Computed values

r2SCAN+D3(BJ)-ATM predicts that a neutral vacancy on the selenium sublattice (site 4 of 7) in ordered PtS₀.₂₅Se₁.₇₅ in P3m1 (36-atom supercell, referenced to the pure elements) has a defect formation energy of 2.02 eV.

OFR2 gives a neutral vacancy on the titanium sublattice (site 2 of 2) in NbTi₃O₈ in Immm (36-atom supercell, referenced to the pure elements) (remark: doubtful: it includes the strain energy of another functional's geometry) a defect formation energy of 6.61 eV.